Calculated properties

Mo$_6$Nb$_2$Ti (space group P-1), (001) slab, 15.1 Å film by r2SCAN+SOC (remark: doubtful: it includes the strain energy of another functional's geometry) => surface energy 3.02 J/m²
Br$_2$Li$_5$N (space group Immm), (010) slab, 12.0 Å film by PBEsol => surface energy 0.38 J/m²
Nb$_2$Sn (space group I4/mmm), (001) slab, 13.6 Å film by MACE-MPA-0 (machine-learned potential) => surface energy 2.75 J/m²
Ga$_3$Rh$_2$Ru (space group P4/mmm), (110) slab, 8.5 Å film by r2SCAN+D3(BJ) => surface energy 2.11 J/m²
Ca2PtAu (space group P21/m), (010) surface, 6.6 Å film by PBEsol => surface energy 0.95 J/m²
Co$_3$Ni (space group I4/mmm), (100) slab, 5.2 Å film by r²SCAN => surface energy 2.55 J/m²
ordered Sr$_3$In$_{0.5}$Al$_{0.5}$ (space group I4/mmm), (100) slab, 5.7 Å film by r²SCAN => surface energy 0.44 J/m²
Pb5CdS6 (space group P-3m1), (10-10) surface, 3.6 Å film by HISS+SOC (remark: doubtful: it includes the strain energy of another functional's geometry) => surface energy 0.37 J/m²
Co$_2$Ni$_4$Pd$_3$ (space group C2/m), (110) slab, 10.2 Å film by LDA (remark: doubtful: it includes the strain energy of another functional's geometry) => surface energy 2.84 J/m²
YZnAsO (space group R-3m), (11-20) surface, 5.9 Å film by HSE06 => surface energy 0.84 J/m²
Pd$_3$Rb$_2$S$_4$ (space group Fddd), (010) slab, 5.4 Å film by r2SCAN+rVV10 (remark: doubtful: it includes the strain energy of another functional's geometry) => surface energy 0.90 J/m²
CaLaSi$_2$ (space group Cmcm), (001) slab, 6.6 Å film by PBEsol => surface energy 1.06 J/m²
Zr4Ta2C5 (space group C2/m), (110) surface, 9.3 Å film by PBEsol => surface energy 2.88 J/m²
Ag$_2$Au$_6$In (space group C2/m), (100) slab, 8.7 Å film by r²SCAN => surface energy 0.99 J/m²
Mo$_3$Sb$_2$V$_3$ (space group R32), (10-10) slab, 4.1 Å film by HSE06 (remark: doubtful: it includes the strain energy of another functional's geometry) => surface energy 1.87 J/m²
ordered SrSe$_{0.8}$Te$_{0.2}$ (space group I4/m), (100) slab, 9.9 Å film by PBEsol+D3(BJ) (remark: doubtful: it includes the strain energy of another functional's geometry) => surface energy 0.81 J/m²
Co$_4$GaMn$_3$ (space group I4/mmm), (100) slab, 7.9 Å film by r²SCAN => surface energy 2.20 J/m²
titanium aluminide (space group I4$_1$/amd), (001) slab, 10.9 Å film by PET-MAD-S 1.6 (machine-learned potential) => surface energy 1.68 J/m²
Ta4WRu (space group P4/mmm), (110) surface, 4.5 Å film by r2SCAN+SOC (remark: doubtful: it includes the strain energy of another functional's geometry) => surface energy 2.94 J/m²
AuBaScSe$_3$ (space group P2$_1$/m), (010) slab, 6.1 Å film by HSE06 => surface energy 0.56 J/m²
Ca$_6$Mg$_2$N (space group Fm-3m), (111) slab, 11.8 Å film by HSEsol (remark: doubtful: it includes the strain energy of another functional's geometry) => surface energy 0.59 J/m²
Hf2TiN (space group Immm), (100) surface, 11.3 Å film by vdW-DF-cx (remark: doubtful: it includes the strain energy of another functional's geometry) => surface energy 2.76 J/m²
Cd$_2$HgSSe$_2$ (space group P3m1), (11-20) slab, 6.4 Å film by HISS (remark: doubtful: it includes the strain energy of another functional's geometry) => surface energy 0.35 J/m²
Cu$_2$La$_2$O$_5$ (space group C2/m), (100) slab, 6.1 Å film by SevenNet-0 (machine-learned potential) => surface energy 0.49 J/m²
Cd$_3$Se$_3$TeZn (space group Cm), (010) slab, 10.7 Å film by PBEsol => surface energy 0.26 J/m²
PtZn$_3$ (space group Pmmn), (100) slab, 6.5 Å film by OFR2 (remark: doubtful: it includes the strain energy of another functional's geometry) => surface energy 1.12 J/m²
AgBS$_2$ (space group P2$_1$), (001) slab, 14.2 Å film by PBEsol => surface energy 0.33 J/m²
Ga$_2$Nb$_2$Ti (space group P4/mbm), (101) slab, 12.4 Å film by PBEsol => surface energy 2.45 J/m²
Li$_2$NbO$_3$ (space group C2/m), (010) slab, 4.4 Å film by r²SCAN => surface energy 1.90 J/m²
CoGa$_2$ (space group I4/mmm), (100) slab, 5.9 Å film by r²SCAN => surface energy 1.40 J/m²
Ta2NiGe (space group P21/m), (001) surface, 13.1 Å film by MACE-MPA-0 (machine-learned potential) => surface energy 2.11 J/m²
Ir$_2$La$_2$P$_3$Pt$_2$ (space group I-4m2), (100) slab, 8.2 Å film by HISS (remark: doubtful: it includes the strain energy of another functional's geometry) => surface energy 1.69 J/m²